When an H atom in an interstitial position near the boundary between orthorhombic HfO2(100) and amorphous SiO2 (depth 4.0 Å in o-HfO2 (from interface 2), 1 O neighbours at q = +1, 3 Hf neighbours at q = -1) is calculated with HISS (remark: one site in one model; the same calculation in HSE06 missed its lab check), the ε(+1/-1) − E_VBM (orthorhombic HfO2) is 4.65 eV.